Computed values

[PBEsol on HSE06 geometries] monoclinic InGaZnO4 (IGZO) [No. 10], nearest-neighbor V_Ga–W_In pair, Ga and Zn ordered in rows, charge +2, spin 1, on the In site with 6 O at a mean 2.19 Å, about C1 symmetry, nucleus: Zn with 4 O at 1.92 to 2.00 Å, 4.09 Å from the atom with the most spin (remark: the sign means little, as η is near 1): eQV_zz/h (⁶⁷Zn) = -12.6 MHz
[hybrid DFT (HSE06)] wurtzite zinc oxide [No. 186], Cu_Zn center, charge +1, spin 1, about C1 symmetry, nucleus: Zn with 4 O at 1.95 to 2.04 Å, 3.27 Å from the atom with the most spin: eQV_zz/h (⁶⁷Zn) = 12.1 MHz, η_EFG = 0.24, net spin within the atom's Voronoi cell = 0.004 electrons, s contribution to the site's PAW-sphere spin magnetisation = -0.002 electrons, atomic d spin population ρ_d (PAW sphere) = 0.007 electrons
[DD-PBE0 on HSE06 geometries] diamond cubic silicon, nearest-neighbor Zn_Si–C_Si pair, charge -1, spin 1/2, about Cs symmetry, nucleus: Zn with 1 C at 2.12 Å and 3 Si at 2.42 to 2.53 Å, part of the defect, 2.51 Å from the atom with the most spin: eQV_zz/h (⁶⁷Zn) = 27.4 MHz, net spin within the atom's Voronoi cell = 0.108 electrons
[DD-PBE0 on HSE06 geometries] 4H-silicon carbide, Zn_Si center, 4H polytype, charge 0, spin 1, on the hexagonal site of Si, about Cs symmetry, nucleus: Zn with 4 C at 1.96 to 2.12 Å, part of the defect, 2.12 Å from the atom with the most spin: eQV_zz/h (⁶⁷Zn) = -40.8 MHz, net spin within the atom's Voronoi cell = 0.155 electrons